DFT results

1. F at the Σ3 (111)[1-10] symmetric tilt grain boundary of bcc W, substitutional at the most compressed W site, one solute per 0.70 nm²: DFT-r2SCAN (remark: this method missed its lab check; the solute relaxes over 1 Å off that site) segregation energy from a substitutional site in bulk W (negative if bound) -2.45 eV